PtFe2W (space group I-4m2)
functional: HSE06
magnetic moment: 0.98 μB/atom